Computed values

We ran DFT (PBEsol) on monoclinic (P21/c) Hf0.5Zr0.5O2 with V on 12.5% of the cation sites and compensating vacancies on 3.12% of the cation sites (stress-free, one quasi-random Zr14Hf13V4O64 cell) (remark: not checked against measurements) and found that its mean optical dielectric constant is 5.43.
We ran r2SCAN+rVV10 on Gd,Si-codoped m-ZrO2 (P21/c), 12.5% Gd and 6.25% Si per cation site, compensating V_O on 3.12% of O sites (zero stress, one Zr26Gd4Si2O62 special quasirandom structure (SQS)) (remark: not checked against measurements) and found that its mean optical dielectric constant is 4.61.
When tetragonal (P42/nmc) Hf0.5Zr0.5O2 with Gd on 6.25% of the cation sites, Sc on 6.25% of the cation sites and compensating vacancies on 3.12% of the O sites (stress-free, one quasi-random Hf14Zr14Gd2Sc2O62 cell) is calculated with DFT-LDA (remark: not checked against measurements), the mean optical dielectric constant is 5.29.
We ran DFT (r2SCAN) on tetragonal (P42/nmc) ZrO2 with Al on 6.25% of the cation sites, compensating vacancies on 1.56% of the O sites and uncompensated vacancies on 1.56% of the O sites (stress-free, one quasi-random Zr30Al2O62 cell) (remark: not checked against measurements) and found that its mean optical dielectric constant is 5.16.
When oxygen-deficient, strontium-doped HfO2 in the tetragonal P42/nmc structure (compensating vacancies on 3.12% of O sites, dopants on 6.25% of cation sites and filling one by one the adjacent cation layers stacked along b of the polar cell) (Hf30Sr2O62 supercell, zero stress) is calculated with r2SCAN+rVV10 (remark: not checked against measurements; the tetragonal cell is distorted, and is tetragonal only on average), the mean optical dielectric constant is 4.65.
When monoclinic (P21/c) Hf0.5Zr0.5O2 with Ce on 12.5% of the cation sites (stress-free, one quasi-random Hf14Zr14Ce4O64 cell) is calculated with DFT (r2SCAN) (remark: not checked against measurements), the mean optical dielectric constant is 4.93.
When Y-doped, O-deficient tetragonal Hf0.5Zr0.5O2 (P42/nmc) with Y on 6.25% of cation sites and compensating vacancies on 1.56% of O sites (film constrained in plane to the (111) net of the polar phase, biaxially strained by -2%, own lowest-energy orientation, alloy modeled by one Hf15Zr15Y2O63 SQS) is calculated with DFT (r2SCAN) (remark: not checked against measurements; the tetragonal cell is distorted, and is tetragonal only on average), the mean optical dielectric constant is 4.79.
When the P21/c monoclinic phase of Hf0.5Zr0.5O2 with Sm dopants at 12.5% of cation sites and charge-neutralizing O vacancies at 3.12% of sites (zero stress, one Hf14Zr14Sm4O62 special quasirandom structure (SQS)) is calculated with DFT (PBEsol) (remark: not checked against measurements), the mean optical dielectric constant is 5.01.
We ran DFT-LDA on the P21/c monoclinic phase of ZrO2 with Al dopants at 18.8% of cation sites and charge-neutralizing O vacancies at 4.69% of sites (zero stress, one Zr26Al6O61 special quasirandom structure (SQS)) (remark: not checked against measurements) and found that its mean optical dielectric constant is 4.93.
We ran r2SCAN+rVV10 on Mg-doped, O-deficient tetragonal HfO2 (P42/nmc) with Mg on 3.12% of cation sites and compensating vacancies on 1.56% of O sites (film constrained in plane to the (111) net of the polar phase, biaxially strained by -3%, own lowest-energy orientation, alloy modeled by one Hf31MgO63 SQS) (remark: not checked against measurements; the tetragonal cell is distorted, and is tetragonal only on average) and found that its mean optical dielectric constant is 4.54.
We ran DFT (r2SCAN) on polar Pca2₁ HfO2 containing Ca on 3.12% of cation sites together with compensating O-site vacancies on 1.56% of O sites (zero stress, one Hf31CaO63 special quasirandom structure (SQS)) (remark: not checked against measurements) and found that its mean optical dielectric constant is 4.65.
We ran DFT (r2SCAN) on polar Pca2₁ Hf0.5Zr0.5O2 containing Mg on 9.38% of cation sites together with compensating O-site vacancies on 4.69% of O sites (zero stress, one Zr15Hf14Mg3O61 special quasirandom structure (SQS)) (remark: not checked against measurements) and found that its mean optical dielectric constant is 4.66.
We ran DFT-LDA on the P21/c monoclinic phase of ZrO2 with Be dopants at 3.12% of cation sites and charge-neutralizing O vacancies at 1.56% of sites (zero stress, one Zr31BeO63 special quasirandom structure (SQS)) (remark: not checked against measurements) and found that its mean optical dielectric constant is 5.21.
We ran DFT-LDA on La-doped, O-deficient tetragonal ZrO2 (P42/nmc) with La on 12.5% of cation sites and compensating vacancies on 3.12% of O sites (film constrained in plane to the (001) net of the polar phase, biaxially strained by -2%, own lowest-energy orientation, alloy modeled by one Zr28La4O62 SQS) (remark: not checked against measurements) and found that its mean optical dielectric constant is 5.47.
We ran r2SCAN+rVV10 on Er-doped, O-deficient tetragonal HfO2 (P42/nmc) with Er on 6.25% of cation sites and compensating vacancies on 1.56% of O sites (film constrained in plane to the (111) net of the polar phase, biaxially strained by +2%, own lowest-energy orientation, alloy modeled by one Hf30Er2O63 SQS) (remark: not checked against measurements; the tetragonal cell is distorted, and is tetragonal only on average) and found that its mean optical dielectric constant is 4.66.
We ran DFT-LDA on Ga/Nb co-substituted ZrO2 (monoclinic, P21/c) with cation fractions of 6.25% and 6.25%, respectively (zero stress, one Zr28Ga2Nb2O64 special quasirandom structure (SQS)) (remark: not checked against measurements) and found that its mean optical dielectric constant is 5.38.
We ran DFT-LDA on Pca2_1 Hf0.5Zr0.5O2:Mo with 12.5% Mo and 6.25% charge-compensating vacancies, both on the cation sublattice (zero stress, one Zr14Hf12Mo4O64 special quasirandom structure (SQS)) (remark: not checked against measurements) and found that its mean optical dielectric constant is 5.77.
When La,Ce-codoped t-HfO2 (P42/nmc) with 6.25% La and 3.12% Ce on the cation sublattice and 1.56% of O sites vacant for charge compensation (zero stress, one Hf29La2CeO63 special quasirandom structure (SQS)) is calculated with r2SCAN+rVV10 (remark: not checked against measurements; the tetragonal cell is distorted, and is tetragonal only on average), the mean optical dielectric constant is 4.82.
We ran hybrid DFT (HSE06) on tetragonal (P42/nmc) ZrO2 with N on 1.56% of the anion sites and F on 1.56% of the anion sites (Zr32O62NF supercell, zero stress) (remark: not checked against measurements) and found that its mean optical dielectric constant is 4.75.
When monoclinic (P21/c) Hf0.5Zr0.5O2 with Si on 9.38% of the cation sites (stress-free, one quasi-random Zr15Hf14Si3O64 cell) is calculated with r2SCAN+rVV10 (remark: not checked against measurements; the monoclinic phase is strongly distorted), the mean optical dielectric constant is 4.60.
We ran DFT-LDA on tetragonal (P42/nmc) Hf0.5Zr0.5O2 (clamped to the polar phase's (001) plane at -3% biaxial strain, in its own lowest orientation, one quasi-random Hf16Zr16O64 cell) (remark: not checked against measurements) and found that its mean optical dielectric constant is 5.41.
When monoclinic (P21/c) HfO2 with In on 12.5% of the cation sites and compensating vacancies on 3.12% of the O sites (stress-free, one quasi-random Hf28In4O62 cell) is calculated with hybrid DFT (HSE06) (remark: not checked against measurements), the mean optical dielectric constant is 4.18.
When Pca21-phase HfO2 doped with 12.5% Y and 6.25% Si (cation-site basis) and containing 3.12% compensating O vacancies (O-site basis) (zero stress, one Hf26Y4Si2O62 special quasirandom structure (SQS)) is calculated with r2SCAN+rVV10 (remark: not checked against measurements; the polar phase is strongly distorted), the mean optical dielectric constant is 4.46.
When Pca21-phase ZrO2 doped with 3.12% Al and 3.12% Y (cation-site basis) and containing 1.56% compensating O vacancies (O-site basis) (zero stress, one Zr30AlYO63 special quasirandom structure (SQS)) is calculated with r2SCAN+rVV10 (remark: not checked against measurements), the mean optical dielectric constant is 4.93.